DFT results

the cubic NaCl(100)/tetragonal Cu$_{2}$WS$_{4}$(001) heterointerface was studied in r²SCAN+rVV10 with HSE06 band edges, where its ΔE$_{v}$ (film relative to the substrate) equals -1.24 eV and its ΔE$_{c}$ (film relative to the substrate) equals 3.14 eV.
Within r²SCAN+rVV10 with HSE06 band edges, the tetragonal Ga$_{2}$AsP(112) [zincblende (110)]/cubic Cu$_{3}$TaS$_{4}$(110) heterointerface is found to have a ΔE$_{v}$ (film relative to the substrate) of 1.05 eV and a ΔE$_{c}$ (film relative to the substrate) of -0.04 eV.
the cubic GaP(100)/orthorhombic Sb$_{2}$Se$_{3}$(100) heterointerface was studied in r²SCAN+rVV10 with HSE06 band edges, where its ΔE$_{v}$ (film relative to the substrate) equals -0.41 eV and its ΔE$_{c}$ (film relative to the substrate) equals 0.46 eV.
the orthorhombic CaSO$_{4}$(100)/tetragonal CuBSe$_{2}$(101) heterointerface was studied in r²SCAN+rVV10 with HSE06 band edges, where its ΔE$_{v}$ (film relative to the substrate) equals -4.10 eV and its ΔE$_{c}$ (film relative to the substrate) equals 1.77 eV.
the TiSi2-type RuAl$_{2}$(101)/orthorhombic ZnSiN$_{2}$(010) heterointerface was studied in r²SCAN+rVV10 with HSE06 band edges, where its ΔE$_{v}$ (film relative to the substrate) equals 2.91 eV and its ΔE$_{c}$ (film relative to the substrate) equals -1.38 eV.
Within r²SCAN+rVV10 with HSE06 band edges, P4mm BaTiO3(110) on Pnma P2O5(100) is found to have a ΔE$_{v}$ (film relative to the substrate) of 1.89 eV and a ΔE$_{c}$ (film relative to the substrate) of -2.43 eV.
the tetragonal InGaP$_{2}$(112) [zincblende (110)]/rhombohedral Ga$_{7}$Te$_{10}$(01-12) heterointerface was studied in r²SCAN+rVV10 with HSE06 band edges, where its ΔE$_{v}$ (film relative to the substrate) equals -0.14 eV and its ΔE$_{c}$ (film relative to the substrate) equals 0.15 eV.
Within r²SCAN+rVV10, the tetragonal MgSiAs$_{2}$(101)/tetragonal AgInS$_{2}$(101) heterointerface, coincidence cell 2 (remark: this method missed its lab check) is found to have a ΔE$_{v}$ (film relative to the substrate) of -0.25 eV and a ΔE$_{c}$ (film relative to the substrate) of 0.40 eV.
the cubic GaSb(110)/tetragonal CdGeAs$_{2}$(101) heterointerface was studied in r²SCAN+rVV10 with HSE06 band edges, where its ΔE$_{v}$ (film relative to the substrate) equals 0.39 eV and its ΔE$_{c}$ (film relative to the substrate) equals 0.55 eV.
Within r²SCAN+rVV10 with HSE06 band edges, Pnma GaO2H(100) on Pm-3m LaAlO3(110) is found to have a ΔE$_{v}$ (film relative to the substrate) of -0.97 eV and a ΔE$_{c}$ (film relative to the substrate) of -0.32 eV.
Within r²SCAN+rVV10 with HSE06 band edges, Pmc21 ScAlN2(100) [wurtzite (11-20)] on Fdd2 Sr3As4(010) is found to have a ΔE$_{v}$ (film relative to the substrate) of -2.24 eV and a ΔE$_{c}$ (film relative to the substrate) of 0.84 eV.
Within r²SCAN+rVV10 with HSE06 band edges, the trigonal Ho$_{2}$O$_{2}$Se(0001)/cubic AlAs(110) heterointerface (remark: 4f levels left out) is found to have a ΔE$_{v}$ (film relative to the substrate) of -0.68 eV and a ΔE$_{c}$ (film relative to the substrate) of 0.30 eV.